Ag substituting for Cu in L10 AuCu (space group P4/mmm) (25% Ag) was studied in PBEsol (remark: doubtful), where its unit cell dimension a equals 2.801 Å.
A P atom occupying a S lattice site in ordered GaSe0.5S0.5 (space group P-6m2) (1 in every 8 substituted) was studied in r²SCAN+D3(BJ), where its unit cell dimension a equals 3.687 Å, its unit cell dimension c equals 15.52 Å, its mean dopant–neighbour distance over the 3 closest atoms equals 2.311 Å and its lattice volume change on a per-atom basis equals -0.877 %.
Within rev-vdW-DF2, MoSeTe (space group P63mc) is found to have a unit cell dimension a of 3.419 Å and a unit cell dimension c of 13.48 Å.
Within r²SCAN, a Sn atom occupying an Al lattice site (site 2 of 3) in ordered Al1.5Ga0.5O3 (space group R3) (Sn doping level: 16.7%) is found to have a unit cell dimension a of 4.948 Å, a unit cell dimension c of 13.22 Å, a mean dopant–neighbour distance over the 6 closest atoms of 2.204 Å and a lattice volume change on a per-atom basis of 6.423 %.
Within r²SCAN, Na2BaS2 (space group P-3m1) is found to have a unit cell dimension a of 4.568 Å and a unit cell dimension c of 7.458 Å.
A N atom occupying a C lattice site (next to 4 Si) in ordered Ge0.5SiSn0.5C (space group P3m1) (1 in every 8 substituted) was studied in r²SCAN, where its unit cell dimension a equals 3.575 Å, its unit cell dimension c equals 8.601 Å, its mean dopant–neighbour distance over the 4 closest atoms equals 2.080 Å and its lattice volume change on a per-atom basis equals -0.282 %.
Within r²SCAN, N substituting for O in MgMn2O4 (space group I41/a) (6.25% N) (remark: not the ground state) is found to have a unit cell dimension a of 6.031 Å, a unit cell dimension c of 8.243 Å, a mean dopant–neighbour distance over the 3 closest atoms of 1.927 Å and a lattice volume change on a per-atom basis of -0.667 %.
Mo2W (space group P-3m1) was studied in r²SCAN, where its unit cell dimension a equals 4.469 Å and its unit cell dimension c equals 2.738 Å.
Within PBE, a Fe atom occupying a Ga lattice site in ordered In0.5Ga0.25Al0.25P (space group P3m1) (1 in every 4 substituted) is found to have a unit cell dimension a of 4.043 Å, a unit cell dimension c of 13.31 Å, a mean dopant–neighbour distance over the 4 closest atoms of 2.391 Å and a lattice volume change on a per-atom basis of -0.363 %.
Within PBEsol, a Fe atom occupying an Os lattice site in RuB2-type osmium diboride (1 in every 8 substituted) is found to have a unit cell dimension a of 2.853 Å, a unit cell dimension b of 4.646 Å, a unit cell dimension c of 4.034 Å, a mean dopant–neighbour distance over the 8 closest atoms of 2.131 Å and a lattice volume change on a per-atom basis of -2.018 %.
Within PBE, S substituting for As (site 3 of 4) in Al6PAs4Sb (space group P3m1) (1 in 16) is found to have a unit cell dimension a of 4.084 Å, a unit cell dimension c of 19.93 Å, a mean dopant–neighbour distance over the 4 closest atoms of 2.495 Å and a lattice volume change on a per-atom basis of -0.471 %.
Within PBE+D3(BJ), an O atom occupying a N lattice site (site 2 of 2) in B3N2P (space group R32) (1 in every 12 substituted) is found to have a unit cell dimension a of 4.416 Å, a unit cell dimension c of 26.39 Å, a mean dopant–neighbour distance over the 3 closest atoms of 1.474 Å and a lattice volume change on a per-atom basis of -0.396 %.
Nb substituting for Ti (site 1 of 3) in Ti5Al2C3 (space group R-3m) (6.67% Nb) was studied in PBE, where its unit cell dimension a equals 3.082 Å, its unit cell dimension c equals 48.55 Å, its mean dopant–neighbour distance over the 6 closest atoms equals 2.223 Å and its lattice volume change on a per-atom basis equals 0.537 %.
An atomically thin sheet of ordered Hf0.75Zr0.25Se2 was studied in PBE, where its unit cell dimension a equals 7.559 Å, its mean nearest-neighbour distance equals 2.689 Å, its thickness between the outermost atoms equals 3.155 Å and its Hf–neighbour distance averaged over the 6 closest atoms equals 2.689 Å.
A Pt atom occupying a Cu lattice site in BiCuOTe (space group P4/nmm) (1 in every 8 substituted) was studied in PBEsol, where its unit cell dimension a equals 3.977 Å, its unit cell dimension c equals 9.687 Å, its mean dopant–neighbour distance over the 8 closest atoms equals 2.731 Å and its lattice volume change on a per-atom basis equals 0.566 %.
Within PBE+D3(BJ), TlGaSeTe (space group R3m) is found to have a unit cell dimension a of 4.097 Å, a unit cell dimension c of 24.81 Å, a ρ_calc of 6.642 g/cc, a mean nearest-neighbour distance of 2.664 Å and an average spacing between adjacent layers of 8.269 Å.
Ga4NAs3 (space group I-42m) was studied in PBE, where its unit cell dimension a equals 5.466 Å, its unit cell dimension c equals 10.75 Å, its ρ_calc equals 5.352 g/cc, its mean nearest-neighbour distance equals 2.201 Å and its mean nearest-neighbor distance dNN(Ga) equals 2.033 Å.
FePSe3 (space group R-3) was studied in PBE+D3(BJ) (remark: doubtful), where its unit cell dimension a equals 6.160 Å, its unit cell dimension c equals 17.05 Å, its ρ_calc equals 5.757 g/cc, its mean nearest-neighbour distance equals 2.310 Å and its average spacing between adjacent layers equals 5.683 Å.
ordered TiSi0.5Ge0.5 (space group Pmmm) was studied in PBE, where its unit cell dimension a equals 3.670 Å, its unit cell dimension b equals 3.781 Å, its unit cell dimension c equals 4.457 Å, its ρ_calc equals 5.275 g/cc, its mean nearest-neighbour distance equals 2.634 Å and its Ti–neighbour distance averaged over the 12 closest atoms equals 2.815 Å.
Within PBEsol, ZrHfAl4C5 (space group R3m) is found to have a unit cell dimension a of 3.321 Å and a unit cell dimension c of 40.76 Å.
Within r²SCAN, Cd3BeS2Se2 (space group Cmm2) is found to have a unit cell dimension a of 8.069 Å, a unit cell dimension b of 8.197 Å and a unit cell dimension c of 5.744 Å.
Within r²SCAN, a N atom occupying a C lattice site (site 2 of 6) in SiC (silicon carbide) (space group Pm) (1 in every 12 substituted) is found to have a unit cell dimension a of 5.620 Å, a unit cell dimension b of 3.094 Å, a unit cell dimension c of 7.750 Å, a mean dopant–neighbour distance over the 4 closest atoms of 2.272 Å and a lattice volume change on a per-atom basis of 3.070 %.
As measured, CuInO2 (R-3m) has a = 3.292, c = 17.388 Å (delafossite). delafossite copper indium oxide was studied in PBEsol, where its unit cell dimension a equals 3.310 Å and its unit cell dimension c equals 17.31 Å.
MgZnF4 (space group P-421m) was studied in PBE, where its unit cell dimension a equals 4.745 Å, its unit cell dimension c equals 6.275 Å, its ρ_calc equals 3.896 g/cc, its mean nearest-neighbour distance equals 2.026 Å and its shortest interatomic distance equals 2.020 Å.